{"compound": "Zr substituting for Al at the Σ3 (111)[1-10] symmetric tilt grain boundary in NiAl with the CsCl structure", "system": "solute concentration at the boundary of 1 atom/0.57 nm²", "method": "RPBE", "remark": "not checked against measurements", "segregation energy from a substitutional site in bulk NiAl (negative if bound) (most stable site) [eV]": -0.89}